DFT results

Calculations on TiGeO₄ in Pmn2₁ (lattice parameters set to SnGeO₄ values) with DFT (PBE) yield an electron band mass of 0.44 m_0.
Calculations on Ga₂AsBi in P-4m2 (lattice parameters set to In₂AsBi values) with DFT (r2SCAN) yield a mean NN distance of 2.935 angstrom and a mean Ga-site bond distance (CN = 8) of 3.194 angstrom.
With rSCAN, we obtain for In₂Ga₂P₃As in R3m (+1.5% uniaxial strain parallel to [0001]) an electron band mass of 0.07 m_0.
With Stillinger-Weber (force field), we obtain for Zn₂SeTe in P3m1 an atomic volume of 25.6 Å³/atom.
With r²SCAN0, we obtain for SnSiC₂ in P-4m2 (lattice parameters set to GeSiC₂ values) a theoretical electronic band gap of 2.82 eV.
With GFN1-xTB (tight binding), we obtain for B₂NP in P-6m2 a theoretical electronic band gap of 0.74 eV.
Calculations on NbMoSe₂Te₂ in Pm with PBE+D3(BJ) yield a calculated density of 7.287 g cm⁻³, a mean NN distance of 2.624 angstrom, a cell length a of 6.330 angstrom, a b lattice parameter of 3.350 angstrom, a c lattice constant of 13.11 angstrom and a conventional unit-cell parameter β of 99.33 deg.
With DFT (PBEsol), we obtain for CdS in Fm-3m (lattice parameters set to CdSe values) (remark: doubtful: the gap is so narrow that the bands may be crossed or inverted) a theoretical lowest direct band-gap energy E_dir of 1.028 eV. When unstrained CdS (P63mc) is measured, the band gap is 2.42 eV (bulk).
Calculations on HfZr₃C₂N₂ in Cm (under biaxial strain of +1.5% in the (100) plane) with DFT (PBE) yield a near-Fermi-level density of states (DOS, window half-width ≈ 0.2 eV) of 0.265 states/eV per atom, a strain energy per atom of 8.510 meV per atom and an average in-plane stress (σ_xx + σ_yy)/2 (tensile > 0) of 7.241 GPa.
With DFT (r2SCAN), we obtain for LaCu2 in P6/mmm a lowest ω_opt(Γ) (< 0 if imaginary) of 118.0 1/cm.
With hybrid DFT (HSE06), we obtain for Sc₂Ge₂Te₅ in P-3m1 a theoretical lowest direct band-gap energy E_dir of 1.060 eV.
With DFT (PBE), we obtain for YNbO4 in P21 a hole effective mass m_h* harmonically averaged over directions of 1.777 m_0.
With DFT (r2SCAN), we obtain for Cd4S3Te in P3m1 (-3.6% biaxial strain in the (0001) plane) a lowest ω_opt(Γ) (< 0 if imaginary) of 21.33 1/cm.
Calculations on Ga₂Al₃P₅ in I-4m2 (at a pressure of 6 GPa) with PW91 yield a hole effective mass m_h* harmonically averaged over directions of 0.304 m_0.
With SevenNet-0 (machine-learned potential), we obtain for K5NaTe3 in P-62m an elastic tensor component C44 of 4.55 GPa.
Calculations on HgS in P6₃mc (initial space group P63mc, form 2) with DFT (PBEsol) yield a formation energy from the elements of -0.17 eV/atom. Measurements on HgS (phase not stated) find a formation enthalpy of -0.301 eV/atom (298 K).